Computed values

r2SCAN run on TaSi2 (tantalum disilicide) [P6_222, #180], vacancy-mediated Sb diffusion, on the Si sublattice, in a pair with one Si vacancy finished: Bader charge on Sb at the saddle point = -0.44 e, magnetic moment of Sb at the transition state = 0 μ_B, saddle-point relaxation volume = 10.3 Å³, closest Sb-Ta contact in the saddle-point configuration = 2.66 Å, closest Sb-Si contact in the saddle-point configuration = 2.68 Å